Calculated properties

BaTi2SnO6 in P4/mmm
functional: GGA-PBEsol
frequency of the lowest Γ-point optical mode (negative values denote imaginary frequencies): -175.3 cm⁻¹

fluorite-type Al2Cu in Fm-3m
functional: PET-OMat-S (machine-learned potential)
remark: without LO-TO splitting
ω_max(Γ): 272 cm⁻¹

Sr3Hf2NbO9 in P4/mmm
functional: WC
remark: doubtful
average DOS within approximately ±0.4 eV of the Fermi level: 0.154 states/eV per atom

TaNbN2 in Pmm2
functional: optB88-vdW
average DOS within approximately ±0.2 eV of the Fermi level: 0.079 states/eV per atom

In4PAs3 in Pmm2
functional: DFT-LDA
frequency of the lowest Γ-point optical mode (negative values denote imaginary frequencies): 48.63 cm⁻¹

NaAgLi2H8N4 in C2
functional: PBE+D3(BJ)
remark: doubtful
harmonic average of the effective mass of holes over crystal directions: 1.810 m₀

Cs2AuPCl6 in P4/mmm
functional: GGA-PBEsol
volume: 26.5 Å³ per atom

CoRhNiAl3 in P4mm
functional: GGA-PBEsol
resistivity–mean free path product in the basal plane: 11.61 10⁻¹⁶ Ω m²
c-axis resistivity scaling figure of merit (ρ0λ): 14.09 10⁻¹⁶ Ω m²